Computed values

Formula  System  Functional  Remark  Result
initially bare Au(100), after adsorbing 8.9 Cl per nm²  reaction HCl(g) → Cl(surface) + 1/2 H2(g), 1.34 nm² cell  rev-vdW-DF2//r2SCAN+rVV10  r2SCAN+rVV10 missed its lab check; a rebuilt layer, which a real surface needn't reach  average ΔE of reaction over the coverage range from zero to the present coverage -0.10 eV
Br-substituted TiO<sub>2</sub>-terminated tetragonal SrTiO<sub>3</sub>(001), initially bare, with 2.5 O per nm² each swapped for 2 Br  reaction O(surface) + 2 HBr(g) → 2 Br(surface) + H2O(g), 1.21 nm² cell  r2SCAN+rVV10  not checked against measurements; a rebuilt layer, which a real surface needn't reach  average ΔE of reaction over the coverage range from zero to the present coverage -2.02 eV; average reaction energy from 0.8 per nm² to this coverage -1.92 eV